Calculated properties

an extra Ti atom in amorphous AlN, charge +2, mean over cells' lowest sites / r2SCAN (remark: a learned potential made the glass) / QTAIM charge of Ti: 1.78 e / net magnetic moment (spin): 0.0 μB
Ti3AlC(001)/m-HfO2(001)/Ti3AlC(001) MIM structure, Ti atom (bonded to 1 H at 1.81 Å, 1 C at 2.16 Å and 3 Al at 2.67 to 2.83 Å; bonded to the added H; in the electrode's outer plane) at H on O's site (1.6 Å into the monoclinic HfO2(001) from the electrode's outer plane) in a stack / r2SCAN (remark: one small model of the interface; the stack's own moments are left out) / ground-state QTAIM charge of Ti: 1.14 e
clean TiN(100) surface, surface Ti atom (bonded to 5 N, and to N of the adsorbate; 0.2 Å above the adsorbate-free surface's top heavy atom) beside the adsorbed product of the step SiH3(NiPr2) → SiH3* + NiPr2*, surface coverage 0.86 nm⁻² / r2SCAN on r2SCAN+rVV10 geometries (remark: the product may have lower forms) / ground-state QTAIM charge of Ti: 1.98 e / atoms-in-molecules (AIM) charge on Ti with the core vacancy present and its charge counted: 1.60 e